| crystal | space group | system | method | remark | result |
|---|---|---|---|---|---|
| Ti5Rh | P4/mmm | - | r²SCAN | - | a-axis length 3.032 angstrom; cell length c 10.66 angstrom |
| Ca2Cu2Ga | Immm | (100) surface plane, d_slab = 6.3 Å | r²SCAN | - | E_vac − EF 2.91 eV |
| Mn2SCl2 | C2/m | - | rVV10 | - | maximum spin magnetic moment on a single atom 4.309 μ_B |
| MnCo2Al | Fm-3m | Mo substituting for Mn, 1 in 8 | GGA-PBEsol | - | substitution energy 0.24 eV |
| In5N2PAs2 | R3m | (11-20) surface, 3.9 Å film | r²SCAN | - | nearest-neighbor distance averaged over all atoms 2.308 angstrom; film thickness (nucleus to nucleus) 3.163 angstrom; shortest interatomic distance 2.053 angstrom |
| Au2Sn3 | P63/mmc | (0001) surface plane, d_slab = 6.6 Å | SG4 | - | electronic density of states near the Fermi level (within about 0.2 eV) 0.525 states/eV per atom |
| CsAlSe2 | C2/c | (001) surface, 5.5 Å film | r²SCAN | - | ionization potential (IP) 4.95 eV |
| Ta2CN | Cmc21 | (110) surface plane, d_slab = 12.4 Å | rev-vdW-DF2 | - | electronic density of states near the Fermi level (within about 0.2 eV) 0.469 states/eV per atom |
| LaAg3Al | I4mm | Sn substituting for Al, 1 in 5 | r²SCAN | - | electronic density of states near the Fermi level (within about 0.4 eV) 0.602 states/eV per atom |
| SrAgZnSi2 | I-4m2 | (100) surface plane, d_slab = 8.5 Å | GGA-PBEsol | - | E_vac − EF 3.72 eV |
| In2Ga2P3As | Amm2 | neutral Va(Ga) (next to 2 As and 2 P), supercell of 32 atoms | HSE06 | doubtful: a hybrid seldom loses a moment, so this one has probably kept a false state from its start | computed maximum gap around the Fermi energy 1.087 eV; computed E_LUMO − E_HOMO 0.000 eV; total magnetization of the cell 0.000 μ_B; maximum spin magnetic moment on a single atom 0.000 μ_B |
| FeCoPtNi | R3m | (11-20) surface plane, d_slab = 3.9 Å | GGA-PBEsol | - | surface energy γ 2.41 J/m2 |
| ScCu5Sn2 | P4/mmm | Hf(Sc), 1/4 substitution | GGA-PBEsol | - | substitution energy 0.56 eV |
| LaScTiIr2 | I-4m2 | Zr(Sc), 1/5 substitution | r²SCAN+SOC | - | substitution energy 0.12 eV |
| TiSe2 | - | (001) thin film, roughly 8 Å in thickness, outermost Se sites occupied by S | HSE06 | - | computed bandgap 0.58 eV |
| CaMgScIn | F-43m | Hf substituting for Sc, 1 in 8 | HSE06 | - | substitution energy 1.24 eV |
| HfIr8 | I4/mmm | (110) surface, 11.6 Å film | r²SCAN | - | surface energy γ 2.97 J/m2 |
| SnGe14Si | R3m | neutral Cu interstitial, 48-atom cell, from the pure elements | MACE-MPA-0 (machine-learned potential) | - | energy of formation 1.27 eV |
| Na2PdS2 | Cmc21 | Se(S) (5-fold site), 1/20 substitution | GGA-PBEsol | - | computed maximum gap around the Fermi energy 0.910 eV; computed E_LUMO − E_HOMO 0.910 eV |
| LaRhSn3 | I4mm | neutral Va(La), supercell of 25 atoms | GAM | - | electronic density of states near the Fermi level (within about 0.4 eV) 0.542 states/eV per atom |
| CdGa5Al5O16 | Cm | neutral Va(O) (site 8 of 12), 27-atom cell, chemical potentials of the pure elements | HSE06 | - | energy of formation 5.24 eV |
| Ag2GeTe3 | Cm | neutral Ag(Ge), supercell of 30 atoms | LDA | - | electronic density of states near the Fermi level (within about 0.4 eV) 0.390 states/eV per atom |
| Cu8Al3 | C2/m | (100) surface plane, d_slab = 8.0 Å | vdW-DF3-opt2 | doubtful: it includes the strain energy of another functional's geometry | surface energy γ 1.94 J/m2 |
| Cu2Al3 | P-3m1 | Zn(Cu), 1/12 substitution | r²SCAN+rVV10 | - | electronic density of states near the Fermi level (within about 0.4 eV) 0.242 states/eV per atom |